Within r²SCAN, CoAgSnGe2 (P2/c) is found to have a volume of 18 Å³/atom.
Within r²SCAN, Sc7N (P21) is found to have a density of 3.15 g/cm³, an energy above competing phases of 52 meV/atom, a cohesive energy of 4.62 eV/atom and a states at Fermi level of 0.58 per eV per atom.
CaBiFeO4 (Pmc21) was studied in r2SCAN+U, where its theoretical least direct gap equals 1.65 eV.
Within rev-vdW-DF2, Ti2SnS6 (P-31m) is found to have a net magnetic moment of 0.0 μB/atom.
ZrTi2Si (Cmcm) was studied in r²SCAN, where its volume equals 18 Å³/atom.
Within r²SCAN, the (001) surface plane of Rh6BeAl5 (P4/mmm) is found to have a surface energy of 2.6 J/m2.
BaMg3Cd2Bi4 (P-3m1) was studied in r2SCAN+rVV10, where its shear modulus equals 13 GPa and its Young's modulus equals 35 GPa.
Within r²SCAN, La3Au5Si2 (P4/mmm) is found to have a density of 10.20 g/cm³, an energy above competing phases of 230 meV/atom, a cohesive energy of 4.47 eV/atom and a states at Fermi level of 0.65 per eV per atom.
Cs2SbCl6 (I41/amd) was studied in a fit to the RPA's screening (on r2SCAN's bands), where its inverse range of the screening equals 1.15 Å⁻¹.
PrZn3GaN4 (P21/m) (treated as non-magnetic) was studied in r²SCAN, where its volume equals 13 Å³/atom.
MnFe2S4 (I-42m) was studied in r²SCAN, where its density equals 3.33 g/cm³ and its cohesive energy equals 4.14 eV/atom.
The (01-12) surface plane of rhombohedral boron carbide (R-3m) was studied in r²SCAN, where its ionization energy equals 5.5 eV.
Within r2SCAN+rVV10, Ca3RhBi3 (Pnma) is found to have a net magnetic moment of 0.0 μB/atom.
Ba2CuBO5 (P2/m) was studied in the learned potential PET-MAD, at its own relaxed structure and not DFT's, where its volume in a learned potential, at its own relaxed structure equals 16.03 Å³ per atom, its formation energy in a learned potential, at its own relaxed structures equals -2.399 eV per atom and its energy above rivals in a learned potential, at its own relaxed structures equals 36 meV per atom.
Within r²SCAN, Fe5AlB2 (I4/mcm) is found to have a density of 6.68 g/cm³, an energy above competing phases of 93 meV/atom, a cohesive energy of 5.07 eV/atom and a states at Fermi level of 0.51 per eV per atom.
KNaRuO4 (Pna21) was studied in r²SCAN, where its largest atomic moment equals 0.82 μB, its magnetisation equals 0.00 T and its lead of parallel spins over the best other order equals -31 meV per magnetic atom.
Cu2P2O7 (copper pyrophosphate) (C2/c) was studied in r2SCAN+rVV10, where its shear modulus equals 40 GPa and its Young's modulus equals 102 GPa.
CrIrSi2 (P21/c) was studied in r²SCAN, where its largest atomic moment equals 2.11 μB, its magnetisation equals 0.00 T, its size of the spin polarisation at Fermi level equals 0.00 % and its lead of parallel spins over the best other order equals -16 meV per magnetic atom.
Co2CrGe (P63/mmc) was studied in r²SCAN, where its formation energy equals 0.1 eV/atom.
Rb8Sr6Lu6SnTe7O42 (R-3) was studied in r²SCAN, where its shear modulus equals 93 GPa and its Young's modulus equals 230 GPa.
Within HSE06+D3, GeSb2Se5 (P21/m) is found to have a theoretical least direct gap of 1.11 eV and a density of 5.58 g/cm³.
Within r²SCAN, the (001) surface plane of KFeB3As (I4/mmm) is found to have a surface energy of 1.0 J/m2.
Li23PdTe12 (P-4m2) was studied in r²SCAN, where its formation energy equals -1.1 eV/atom.
Within r2SCAN+U, Sr3MnAsF5 (P63mc) is found to have a largest atomic moment of 4.00 μB, a magnetisation of 0.00 T and a lead of parallel spins over the best other order of -80 meV per magnetic atom.
LaTh2 (P-3m1) was studied in r2SCAN+rVV10, where its volume equals 32 Å³/atom.
CaAuOF (R3m) was studied in r²SCAN, where its net magnetic moment equals 0.0 μB/atom.
Within r²SCAN, the (112) surface plane of WRe3 (P42/mmc) is found to have a work function of 4.7 eV.
Within r2SCAN+U, BaNi4O8 (P-3m1) is found to have a shear modulus of 43 GPa and a Young's modulus of 112 GPa.
Within r2SCANh, LiAlH4 (lithium aluminum hydride) (Pnc2) is found to have a theoretical band gap of 4.8 eV.
Ni6Si2B (P-62m) was studied in r²SCAN, where its shear modulus equals 87 GPa and its Young's modulus equals 231 GPa.
Within r²SCAN, ZnRu2O5 (Pmn21) is found to have a largest atomic moment of 1.01 μB, a magnetisation of 0.00 T and a size of the spin polarisation at Fermi level of 0.00 %.
Within r²SCAN, Al3C (P3) is found to have a formation energy of 0.0 eV/atom.